First-principles data

1. PdS2 (space group C2/c), (100) surface: r²SCAN+rVV10 ionization potential 5.46 eV
2. tetragonal BiAl2S4 (space group P4/nnc), (100) slab: DFT-r2SCAN ionization potential 6.59 eV
3. Chevrel-phase MgMo3Se4 (space group P-1), (100) slab: r²SCAN+rVV10 ionization potential 4.90 eV
4. monoclinic CsGaTe2 (space group C2/c), (001) slab: r²SCAN+rVV10 ionization potential 4.43 eV
5. triclinic Gd3CuO6 (space group P-1), (110) slab: DFT-r2SCAN ionization potential 5.89 eV
6. DyPaO4 (space group I41/amd), (112) surface: DFT-r2SCAN (remark: 4f levels left out) ionization potential 6.60 eV
7. rhombohedral K2Ba5F12 (space group R-3m), (0001) slab: r²SCAN+rVV10 ionization potential 5.58 eV
8. orthorhombic ZnSiSe2 (space group Pnma), (100) slab: r²SCAN+rVV10 ionization potential 5.68 eV
9. orthorhombic ZnBeO2 (space group Pna21), (100) slab: DFT-r2SCAN ionization potential 6.43 eV
10. rhombohedral BaHfN2 (space group R-3m), (0001) slab: DFT-r2SCAN ionization potential 1.56 eV
11. AgAlSnS4 (space group I-4), (100) surface: DFT-r2SCAN ionization potential 6.41 eV
12. monoclinic MgZn2Be2Te5 (space group C2), (20-1) slab: DFT-r2SCAN ionization potential 5.60 eV
13. monoclinic Mg2MoO5 (space group C2/m), (001) slab: DFT-r2SCAN ionization potential 7.71 eV
14. cubic IrSbTe (space group P213), (100) slab: r²SCAN+rVV10 ionization potential 5.03 eV
15. monoclinic bismuth niobate (space group C2/c), (110) slab: DFT-r2SCAN ionization potential 6.11 eV
16. Ca4Ga6O13 (space group I-43m), (110) surface: DFT-r2SCAN ionization potential 4.95 eV